DFT results

crystal; case; theory; remark; result
amorphous In-Ga-Zn oxide (In:Ga:Zn = 1:1:2); In atom (bonded to 6 O at 2.06 to 2.47 Å), defect-free, quenched sample 3; r²SCAN; "such values missed their lab check, which had only other elements; a learned potential made the glass; the sign means little, as η is near 1"; "quadrupole coupling constant C_Q of ¹¹⁵In 214 MHz; quadrupole asymmetry parameter η 0.91"
amorphous InGaZnO_x (In/Ga/Zn molar ratio 10/1/1); "In atom (neighbours O at 2.01, 2.04, 2.11, 2.37 and 2.40 Å; nearest metal In at 3.06 Å; 2.48 Å from the defect) at an O vacancy (charge +2; the missing O was bonded to 3 In; nearest metals In at 2.3 Å, In at 2.5 Å, In at 3.0 Å, In at 3.2 Å and In at 3.5 Å)"; r²SCAN; "such values missed their lab check, which had only other elements; a learned potential made the glass"; "quadrupole coupling constant C_Q of ¹¹⁵In -406 MHz; quadrupole asymmetry parameter η 0.29"
amorphous indium-zinc oxide (2:1 In:Zn); "In atom (bonded to 5 O; 3.09 Å from the defect) at interstitial H (charge -1; as a hydroxyl; nearest metals In at 2.5 Å, In at 2.8 Å, In at 2.8 Å, In at 3.1 Å and In at 3.4 Å)"; HSE06 on r2SCAN geometries; "such values missed their lab check, which had only other elements; a learned potential made the glass; metals trap two of the electrons, and in HSE06 such forms are almost never as stable as charge +1; includes a lasting rearrangement of the glass"; quadrupole coupling constant C_Q of ¹¹⁵In -195 MHz
amorphous In-Ga oxide (In:Ga = 3:1); "In atom (bonded to 6 O; 3.92 Å from the defect) at an O vacancy holding one H (charge +1; as H on metal; the missing O was bonded to 1 In and 2 Ga; nearest metals Ga at 2.1 Å, In at 2.3 Å, Ga at 2.7 Å, Ga at 3.3 Å and In at 3.5 Å)"; LAK on r2SCAN geometries; "such values missed their lab check, which had only other elements; a learned potential made the glass"; quadrupole coupling constant C_Q of ¹¹⁵In -183 MHz